First-principles data

Calculations on a Zr atom (bonded to O and 11 C) of gaseous methoxo(methyl)bis(methylcyclopentadienyl)zirconium (Zr(MeCp)2Me(OMe)) (single molecule in vacuum) with HSE06 ΔSCF on r²SCAN+rVV10 geometries (remark: its lab check passed, but lacked some of these elements; less sure for a transition metal in a compound) yield a core-level Zr 3d5/2 binding-energy shift (relative to Zr bonded to 4 Cl in gaseous ZrCl4) of -3.72 eV.
Calculations on gaseous InCl2I⁻ (doublet, anion of: dichloroiodoindium) with ωB97X-D3(BJ) yield a Hirshfeld charge on the In atom of 0.21 e, a Hirshfeld charge on each Cl atom of -0.41 e, a Hirshfeld charge on the I atom of -0.38 e, a Hirshfeld spin population on the In atom of 0.64, a Hirshfeld spin population on each Cl atom of 0.10 and a Hirshfeld spin population on the I atom of 0.16.
Calculations on the reaction cyclo[CH2CH2CH2CH2CH]* → cyclo[CH2CH2CH2CHCH]* + H* on Al-terminated RuAl(100) with rev-vdW-DF2 (remark: not checked against measurements) yield a reaction energy (each species adsorbed separately) of 0.30 eV.
Calculations on F on O's site next to Sn on Si's site in α-quartz SiO2 (space group P3221) (charge 0, spin 1/2, about C1 symmetry, nucleus: F with 1 Si at 1.58 Å, part of the defect, 2.9 Å from the atom with the most spin) with HSE06 (remark: in a test radical the isotropic part was over 25% off the all-electron value) yield an isotropic ¹⁹F hyperfine coupling a of 4.60 MHz and an axial ¹⁹F hyperfine coupling b (A∥ = a + 2b) of 1.14 MHz.
Calculations on the gas-phase protolysis Si(CH3)3(N(CH3)2) + CH3OH → Si(CH3)3(OCH3) + HN(CH3)2 with PW6B95-D3(BJ)//ωB97X-D3(BJ) yield a reaction enthalpy at 298 K of -51.1 kJ/mol.
With r²SCAN on r²SCAN+rVV10 geometries, we obtain for an N atom (bonded to 2 C and Ta, and to Ga of the surface) of intact adsorbed Ta(NMe2)5 on clean amorphous InGaZnO4 (surface concentration Γ = 0.86 nm⁻²) (remark: one small patch, and a learned potential made the glass; partly dissociated, with a bond stretched by over 18%; at best metastable, as a reacted form is lower; a bond of the surface opens) a Bader charge of N (ground state) of -1.24 e, a Bader charge of N (with the core hole, counting its charge) of -1.18 e and an adsorbate's gain of Bader electrons with the core hole (which overstates the charge transfer) of 0.26.
With r²SCAN ΔSCF on r²SCAN+rVV10 geometries, we obtain for a surface Hf atom (bonded to 4 O, and to O of the adsorbate; 0.8 Å below the adsorbate-free surface's top heavy atom) beside intact adsorbed acetylacetone (enol) on clean monoclinic HfO2(001) slab (surface concentration Γ = 0.95 nm⁻²) (remark: its lab check passed, but had no case like this; the surface is metastable, as it has a lower form; its calibration, in a metal, may not carry over; at best metastable, as a reacted form is lower; a bond of the surface opens; less sure for a transition metal in a compound) a core-level Hf 4f7/2 binding energy (from the vacuum level of the adsorbate-free surface, calibrated to one measured line) of 21.86 eV.
With r²SCAN + transition-state theory with r²SCAN vibrations, we obtain for interstitial Si in scandium monosilicide (space group Cmcm) (remark: this method missed its lab check on diffusion in compounds; a lower path may exist) a log10 of the defect's own diffusion coefficient in cm²/s at 300 °C (along b) of -16.5.
Calculations on the reaction CH2CHCHCH2* + O* → CH2CHCHCH* + OH* on Ru(10-15) with rev-vdW-DF2 yield a C-H distance in the transition state (breaking bond) of 1.40 Å, a H-O distance in the transition state (forming bond) of 1.23 Å, a magnitude of the transition state's imaginary frequency (rigid slab) of 1483 cm-1, a net Bader charge on the adsorbate in the transition state of -1.17 e and a zero-point correction to the forward barrier of -0.20 eV.
Calculations on the reaction O-H* + SiMe3(NMe2) → O-SiMe3* + HNMe2 (SiMe3(NMe2) = (dimethylamino)trimethylsilane) on amorphous TiO2 with 4.1 OH per nm² (1.46 nm² cell) with optB88-vdW//r²SCAN+rVV10 (remark: r2SCAN+rVV10 missed its lab check on barriers; one patch of a glass that a learned potential made) yield an activation barrier (from the adsorbed state) of 0.25 eV and a transition-state energy (relative to the separated reactants) of -1.01 eV.
With rev-vdW-DF2, we obtain for an ordered monolayer of the phosphonic acid C18H39O3P (R-PO(OH)2 → RPO3* + H2, R = octadecyl) on unmodified copper (100) (remark: this kind of calculation missed its lab check) a packing density with the lowest energy per molecule (out of 3.94, 4.51 and 5.26) of 3.94 molecules/nm².
Calculations on LN (space group R3c) (LiNbO3-type, uniaxial strain perpendicular to (11-20), lateral lattice parameters fixed) with r2SCAN yield a strain energy (at 1.2% tensile strain) of 0.8 meV/atom, a strain energy (at 3% tensile strain) of 5.3 meV/atom, a strain energy (at 6% tensile strain) of 20.0 meV/atom, a strain energy (at 7.5% tensile strain) of 29.8 meV/atom, a strain energy (at 8.1% tensile strain) of 33.7 meV/atom and a strain energy (at 9% tensile strain) of 40.0 meV/atom.
Calculations on the reaction [C4H7O2]* + Mo(CO)6 → [C4H7O2]Mo(CO)5* + CO at a full inhibitor layer of butanoic acid (bound by nPrCOOH + OH* → C4H7O2* + H2O; 4.5 per nm²) on a-Al2O3 with an OH site density of 7.2 sites/nm² (1.11 nm² surface unit cell, gas-phase pressure of 10 Pa) with transition-state theory on r²SCAN+rVV10 (remark: not checked against measurements; one patch of a glass that a learned potential made; the slab has a lower form; with estimated vibrations) yield a log10 of the net rate per site in s⁻¹, ignoring competing reactions (150 °C) of -14.7, a log10 of the net rate per site in s⁻¹, ignoring competing reactions (250 °C) of -11.9 and a log10 of the net rate per site in s⁻¹, ignoring competing reactions (350 °C) of -10.0.
With r²SCAN-D4//ωB97X-D3(BJ), we obtain for gaseous IrCl3⁻ (doublet, anion of: iridium trichloride) (remark: a ground state's spin is unsure) an electronic energy of the quartet relative to the doublet of 0.10 eV.
Calculations on the reaction Cl* + Si2H6 → H* + SiH2(SiH3)Cl on Si(100)-(2×1), with one Cl on each dimer atom (1.18 nm² cell) with rev-vdW-DF2//r²SCAN+rVV10 (remark: not checked against measurements) yield a reaction energy (from the separated reactants to the adsorbed products) of 0.01 eV, a reaction energy (from the separated reactants to the separated products) of 0.02 eV and a desorption energy of the gaseous product of 0.00 eV.
With RPBE, we obtain for the Al vacancy on Al/Ti-terminated L10 TiAl(101) (bulk-terminated surface) (remark: not checked against measurements; its lowest form is Ti vacancy plus Ti on Al's site; uses lower magnetic states in which it wasn't relaxed) an effective formation energy (against the bulk, stoichiometric crystal at 300 °C) of 1.36 eV.
With PBE0-D3(BJ), we obtain for the gas-phase reaction Ga(OAc) → Ga + OAc (remark: not checked against measurements) a bond dissociation enthalpy at 298 K of 437.1 kJ/mol and a reaction entropy at 298 K and 1 bar of 124 J/(mol K).
With PBEsol on r²SCAN geometries, we obtain for the model's only Hf atom bonded to five O in the amorphous HfO2 in a stack of amorphous HfO2 between W(110) electrodes (remark: atoms' shifts narrowly missed their lab check; one small model of the interface; the stack has a lower, rebuilt form; the shift's zero is unsure by a few tenths of an eV; the frozen core made Hf's shifts 21% too large in test molecules) an initial-state Hf 4f binding-energy shift (relative to the mean line 3 to 5.5 Å from the metal in the amorphous HfO2) of -0.23 eV.
With HSE06 on r²SCAN+rVV10 geometries, we obtain for the 180° domain wall on (10-10) in wurtzite CdS (the zigzag inversion boundary IDB*, at +3% biaxial strain across the polar axis) (remark: not checked against measurements) a wall energy of 74.1 mJ/m² and a barrier for the whole wall to move one step of 127.0 mJ/m².
Calculations on the reaction In(CH3)3* → In vacancy + In(CH3)3(g) at a top In atom (originally bonded to 3 O and 3 F) on fluorinated In2O3(111) surface of the bixbyite phase at a F coverage of 3.4 nm⁻² (1.78 nm² slab cell) with RPBE//r²SCAN+rVV10 (remark: not checked against measurements; a state may be metastable) yield a desorption energy of the etch product of 0.27 eV.
Calculations on aqueous [MnO2(OH)2] (tetrahedral, doublet) with ωB97M-V/SMD//B3LYP-D4 with no outer waters yield a HOMO energy of -11.211 eV, a LUMO energy (may be a diffuse state) of -2.744 eV, a continuum solvation energy of -48.0 kJ/mol and a dipole moment of 4.13 D.
Calculations on Ti at the Σ13 (431)[-111] STGB in bcc Mo (1.01 nm² per solute atom) with r2SCAN (remark: not checked against measurements) yield a free-surface segregation energy from a substitutional site in bulk Mo (negative if bound) (solute at its most stable site on either fracture surface) of -0.12 eV.
Calculations on Se incorporated on the O sublattice in wurtzite zinc(II) oxide (space group P6_3mc) (charge state 0, defect concentration 1×10²⁰ cm⁻³, orientational average) with HSE06 (partly with r²SCAN force constants) + T-matrix and Boltzmann transport (remark: the same calculation in r2SCAN missed its lab check) yield a lattice thermal conductivity at 200 K of 52.2 W/(m K), a lattice thermal conductivity at 400 K of 26.1 W/(m K) and a lattice thermal conductivity at 600 K of 17.2 W/(m K).
With ωB97M-V//ωB97X-D3(BJ), we obtain for RhBr(CO)2⁺ → Br⁺ + Rh(CO)2 in the gas phase (remark: not checked against measurements) a dissociation energy at 0 K of 5.76 eV.
Calculations on trichloro(cyclopentadienyl)hafnium adsorbed on bare Pt(111) slab (in-plane cell area 1.07 nm²) with transition-state theory on rev-vdW-DF2//r²SCAN+rVV10 (remark: this method missed its lab check on desorption; its electronic state is in doubt) yield a Arrhenius activation energy of molecular desorption (250 °C) of 1.38 eV, a log10 of the rate constant of molecular desorption in s⁻¹ (150 °C) of 2.2, a log10 of the rate constant of molecular desorption in s⁻¹ (250 °C) of 5.3, a log10 of the rate constant of molecular desorption in s⁻¹ (350 °C) of 7.4 and a log10 of the rate constant of molecular desorption in s⁻¹ (450 °C) of 8.9.
With ωB97X-D3(BJ), we obtain for gaseous Mo(N2)⁻ (sextet, anion of: (dinitrogen)molybdenum) a Mo-N distance (center to ligand) of 4.873 Å.
Calculations on β-Ga2O3 (C2/m) with Ti on 2.5% of the Ga sites (9.5×10²⁰ cm⁻³) (periodic array of neutral dopants, site beside 6 O, at the undoped r2SCAN lattice, no spin-orbit coupling) with LAK on r²SCAN geometries (remark: not checked against measurements; dopant states pin the Fermi level, so the carrier count is an estimate) yield a shift on doping of the lowest level into which the conduction band edge splits (majority spin) of 0.059 eV, a spectral weight of the lowest level into which the conduction band edge splits (majority spin) of 85 %, a shift on doping of the second-lowest level into which the conduction band edge splits (majority spin) of 0.167 eV and a spectral weight of the second-lowest level into which the conduction band edge splits (majority spin) of 13 %.
Calculations on a random distribution of interstitial carbon in nickel monosilicide (space group Pnma) (concentration of 3.1 per 100 lattice sites, starting from the MLIP-selected site) with PBEsol (remark: the interstitials may not be on their most stable site; many defects may have changed form on relaxing) yield a root-mean-square displacement of the atoms from their lattice sites of 0.24 Å, a largest principal strain against the perfect crystal at equal volume (in any cell, uncertain by up to 2 points) of 2.8 %, a mean number of Si neighbors of an interstitial of 3.6 and a mean number of Ni neighbors of an interstitial of 2.
With B2GP-PLYP-D3(BJ)//ωB97X-D3(BJ), we obtain for the gas-phase dissociative electron attachment e⁻ + AsH2(NHtBu) → AsH(NHtBu) + H⁻ (remark: not checked against measurements) a thermochemical threshold energy at 0 K of 2.24 eV.
Calculations on Ta incorporated on the Ga sublattice in β-gallium(III) oxide (Ga site (6 × O, 1.94–2.07 Å), q = +2) with r2SCAN (remark: such values missed their lab check, which had only other elements) yield an initial-state Ga 2p binding-energy shift from the perfect crystal (mean over 2 atoms 3.1 Å from the defect's centre) of 0.99 eV, an initial-state Ga 2p binding-energy shift from the perfect crystal (mean over 2 atoms 3.2 Å from the defect's centre) of 0.84 eV, an initial-state Ga 2p binding-energy shift from the perfect crystal (one atom 3.4 Å from the defect's centre, the lower in value of 2 sorts there) of 0.69 eV and an initial-state Ga 2p binding-energy shift from the perfect crystal (mean over 3 atoms 3.4 Å from the defect's centre, the higher in value of 2 sorts there) of 0.90 eV.
Calculations on rutile-type TiO2 with 1 Be and 2 Ta substituted on the Ti sublattice per 8-formula-unit cell (lowest-energy config. found, stress = 0, SG Cm, ideal rutile axes, a ≤ b) with PBEsol on r²SCAN+rVV10 geometries (remark: this method missed its lab check; the rutile cell is partly reconstructed) yield an optical permittivity along a of 5.98, an optical permittivity along b of 6.23 and an optical permittivity along c of 6.79.
Calculations on the nearest metal to an H on metal at interstitial H (charge -1) in amorphous 1:4:1 indium-gallium-zinc oxide with HSE06 ΔSCF on r²SCAN geometries (remark: not checked against measurements; a learned potential made the glass; some sites include a lasting rearrangement of the glass; most sites probably have a lower form) yield a scatter (1σ) of the core-level Ga 2p binding-energy shift (over 6 sites where that is Ga) of 0.19 eV.